Simulation summary

Crystal	Space group	Case	Functional	Remark	Result
α-Al₂O₃	-	Hf_Al–Hf_Al complex, charge -1, spin 1/2, about Ci symmetry, nucleus: O with 3 Al at 1.83 to 2.11 Å and 1 Hf at 2.13 Å, 2.13 Å from the atom with the most spin, mean of 2 alike	r2SCAN on HSE06 geometries	-	quadrupole coupling eQVzz/h of ¹⁷O 2.67 MHz; net spin on the atom (in its Voronoi cell) 0.052 electrons
ZrSiO₄	I4₁/amd, tetragonal	Hᵢ–F_O complex, charge -1, spin 1/2, about C1 symmetry, nucleus: O with 1 Si at 1.61 Å and 2 Zr at 2.20 to 2.23 Å, 2.23 Å from the atom with the most spin	DD-PBE0 on HSE06 geometries	the sign means little, as η is near 1	quadrupole coupling eQVzz/h of ¹⁷O -2.68 MHz
baddeleyite-type HfO₂	-	Sc_Hf–C_O complex, charge +1, spin 1, on the O site with 3 Hf at a mean 2.08 Å, about C1 symmetry, nucleus: O with 4 Hf at 2.11 to 2.26 Å, 2.56 Å from the atom with the most spin	r2SCAN on HSE06 geometries	the ground state is unsure; the sign means little, as η is near 1	quadrupole coupling eQVzz/h of ¹⁷O -1.03 MHz
alpha-quartz SiO₂	P3₂21, trigonal	Ir_Si, charge -2, spin 1/2, about C1 symmetry, nucleus: O with 2 Si at 1.59 to 1.64 Å, 4.35 Å from the atom with the most spin	r2SCAN on HSE06 geometries	-	quadrupole coupling eQVzz/h of ¹⁷O -4.85 MHz; net spin on the atom (in its Voronoi cell) 0.003 electrons
quartz-type GeO₂	-	Hᵢ–Hᵢ complex, charge +1, spin 1/2, about C1 symmetry, nucleus: O with 1 H at 0.98 Å and 2 Ge at 1.85 to 1.99 Å, 1.99 Å from the atom with the most spin	r2SCAN on HSE06 geometries	this charge is never the stable one	quadrupole coupling eQVzz/h of ¹⁷O 8.41 MHz; net spin on the atom (in its Voronoi cell) 0.025 electrons
hexagonal La₂O₃	P3̄m1, trigonal	N_O–Ge_La complex, charge +3, spin 1/2, on the O site with 4 La at a mean 2.39 Å, about C1 symmetry, nucleus: O with 1 N at 1.35 Å and 5 La at 2.76 to 3.17 Å, 1.35 Å from the atom with the most spin	r2SCAN on HSE06 geometries	-	quadrupole coupling eQVzz/h of ¹⁷O -11.2 MHz; net spin on the atom (in its Voronoi cell) 0.291 electrons
tetragonal SrTiO₃	-	Zn_Ti, charge -1, spin 1/2, about C1 symmetry, nucleus: O with 2 Ti at 1.89 to 2.08 Å and 3 Sr at 2.70 to 2.79 Å, 5.1 Å from the atom with the most spin	HSE	this charge is never the stable one; some of the distortion may be the host's own; the sign means little, as η is near 1	quadrupole coupling eQVzz/h of ¹⁷O 1.14 MHz; field-gradient asymmetry η 0.90
monoclinic ZrO₂	-	Ga_Zr, charge +2, spin 3/2, about C1 symmetry, nucleus: O with 1 Ga at 2.17 Å and 2 Zr at 2.29 to 2.36 Å, with the most spin	r2SCAN on HSE06 geometries	a lower, rearranged state exists	quadrupole coupling eQVzz/h of ¹⁷O -12.5 MHz; net spin on the atom (in its Voronoi cell) 0.865 electrons
HfZrO₄	Pc, monoclinic	V_O–Ga_Hf complex, polar orthorhombic phase, Hf and Zr in alternate (001) planes, charge +2, spin 1/2, on the O site with 2 Hf and 1 Zr at a mean 2.11 Å, about C1 symmetry, nucleus: O with 2 Zr at 2.13 to 2.45 Å and 2 Hf at 2.18 to 2.25 Å, 2.79 Å from the atom with the most spin	r2SCAN on HSE06 geometries	-	quadrupole coupling eQVzz/h of ¹⁷O -1.72 MHz; net spin on the atom (in its Voronoi cell) 0.038 electrons
rutile (TiO₂)	-	Tc_Ti, charge 0, spin 3/2, about D2h symmetry, nucleus: O with 2 Ti at 1.94 to 1.96 Å and 1 Tc at 1.99 Å, 1.99 Å from the atom with the most spin, mean of 4 alike	DD-PBE0 on HSE06 geometries	the sign means little, as η is near 1	quadrupole coupling eQVzz/h of ¹⁷O -2.63 MHz
HfSiO₄	I4₁/amd, tetragonal	P_Si–P_Si complex, charge -1, spin 1/2, about C1 symmetry, nucleus: O with 1 P at 1.72 Å and 2 Hf at 2.11 to 2.12 Å, 1.72 Å from the atom with the most spin, the lower in isotropic coupling's size of 2 such	r2SCAN on HSE06 geometries	this charge is never the stable one	quadrupole coupling eQVzz/h of ¹⁷O -3.72 MHz; net spin on the atom (in its Voronoi cell) 0.092 electrons
MgO	-	Hf_Mg, charge +1, spin 1/2, about D4h symmetry, nucleus: O with 5 Mg at 2.07 to 2.14 Å and 1 Hf at 2.17 Å, 2.17 Å from the atom with the most spin, mean of 4 alike	r2SCAN on HSE06 geometries	-	quadrupole coupling eQVzz/h of ¹⁷O 0.91 MHz; net spin on the atom (in its Voronoi cell) 0.066 electrons
rutile SnO₂	-	Cd_Sn, charge +1, spin 3/2, about C1 symmetry, nucleus: O with 2 Sn at 2.12 to 2.13 Å and 1 Cd at 2.31 Å, with the most spin, mean of 2 alike	r2SCAN on HSE06 geometries	-	quadrupole coupling eQVzz/h of ¹⁷O -8.83 MHz; net spin on the atom (in its Voronoi cell) 0.649 electrons
cubic In₂O₃	-	N_O–Al_In complex, charge +2, spin 1/2, on the In site with 6 O at a mean 2.19 Å, about C1 symmetry, nucleus: O with 1 N at 1.37 Å and 2 In at 2.28 to 2.36 Å, 1.37 Å from the atom with the most spin	r2SCAN on HSE06 geometries	-	quadrupole coupling eQVzz/h of ¹⁷O -11.2 MHz; net spin on the atom (in its Voronoi cell) 0.206 electrons
ZnO	-	S_O–Li_Zn complex, charge 0, spin 1/2, about Cs symmetry, nucleus: O with 4 Zn at 1.95 to 1.99 Å, 3.34 Å from the atom with the most spin, mean of 2 alike	r2SCAN on HSE06 geometries	this charge is never the stable one	quadrupole coupling eQVzz/h of ¹⁷O -0.77 MHz; net spin on the atom (in its Voronoi cell) 0.040 electrons
β-Ga₂O₃	-	Fe_Ga–Cl_O complex, charge +1, spin 5/2, on the O site with 3 Ga at a mean 1.91 Å and the Ga site with 6 O at a mean 2.00 Å, about C1 symmetry, nucleus: O with 3 Ga at 1.87 to 2.13 Å and 1 Fe at 1.94 Å, 1.94 Å from the atom with the most spin	r2SCAN on HSE06 geometries	-	quadrupole coupling eQVzz/h of ¹⁷O -2.26 MHz; net spin on the atom (in its Voronoi cell) 0.150 electrons